Calculated properties

ScMgCuGa in F-43m / DFT-r2SCAN / Drude plasma frequency: 5.52 eV / √⟨v_F²⟩: 7.96 ×10⁵ m/s / resistivity–mean free path product (ρλ): 12.9 ×10⁻¹⁶ Ω m²